Q: What does PET-OMat-S (machine-learned potential) give for Ga3PAsSb (Cm)?
A: The G_H is 37.78 GPa, the Young's modulus (Voigt–Reuss–Hill average) is 92.96 GPa, the ν (Hill average) is 0.230, the empirically predicted hardness H_V is 5.705 GPa, the polycrystalline longitudinal elastic wave velocity v_l is 4.690 km s⁻¹ and the v_t (polycrystal) is 2.776 km s⁻¹.

Q: What does r²SCAN give for Ta3W2Ti (P4/mmm)?
A: The density of states within about 0.2 eV of the Fermi energy is 1.080 states/eV per atom, the direction-averaged Drude plasma frequency is 5.875 eV, the ħω_p,ab is 6.637 eV, the c-axis Drude plasma frequency is 3.929 eV, the ρ_0λ averaged over transport directions is 6.995 10⁻¹⁶ Ω m² and the basal-plane ρλ is 5.399 10⁻¹⁶ Ω m².

Task: estimate the r²SCAN result for Ti3CoIr2Al6 (Cmmm) (at 20 gigapascals).
Answer: lowest zone-centre optic mode frequency (negative when imaginary) 127.5 cm^-1

Task: estimate the MACE-MPA-0 (machine-learned potential) result for CaMg2Cd3 (P4/mmm).
Answer: E_f -0.20 eV per atom

Task: estimate the PET-OMAD-S (machine-learned potential) result for Ta4ZrNbW2Co4 (Amm2) ((001) plane strained biaxially by -0.75%).
Answer: lowest zone-centre optic mode frequency (negative when imaginary) 90.00 cm^-1

Task: estimate the WC result for Ba2CrVSO5 (I4mm) (remark: not the ground state; doubtful: it includes the strain energy of another functional's geometry).
Answer: E_f -2.39 eV per atom

Q: What does PET-MAD-S 1.6 (machine-learned potential) give for Cs2SrSn2Se2S2 (C2/m)?
A: The bulk elastic modulus is 21 GPa.

Task: estimate the HSE06 result for Cu2Ga2Se3S (C2) (at 1 gigapascals).
Answer: mean atomic volume 21.0 Å³/atom

Task: estimate the MS0 result for Mg3BN3 (P4/mmm) (+1.2% uniaxial strain along [001]).
Answer: strain energy 1.137 meV atom⁻¹ and uniaxial stress σ (positive in tension) 3.181 GPa

Task: estimate the rVV10 result for HfTi4S10 (C2/m) (remark: doubtful: the gap is so narrow that the bands may be crossed or inverted).
Answer: calculated band gap 0.13 eV

Task: estimate the GLLB-SC result for SrGeF6 (R-3m).
Answer: calculated band gap 10.02 eV

Q: What does SG4 give for GaAlPAs (R3m)?
A: The calculated band gap is 1.20 eV.

Q: What does HSE06 give for chalcopyrite ZnGeSb2 ((001) plane strained biaxially by -3%)?
A: The calculated minimum direct energy gap is 0.535 eV, the strain energy is 14.92 meV atom⁻¹ and the average in-plane stress (σ_xx + σ_yy)/2 (tensile > 0) is -2.851 GPa.

Task: estimate the r²SCAN result for Cd2Zn2STe2Se (Pm).
Answer: lowest zone-centre optic mode frequency (negative when imaginary) 32.56 cm^-1

Task: estimate the PBEsol result for Mg2C (Fm-3m) ((001) plane strained biaxially by -1.5%).
Answer: mean atomic volume 12.9 Å³/atom

Q: What does BLYP give for NaScCdF6 (P3)?
A: The mean atomic volume is 12.0 Å³/atom.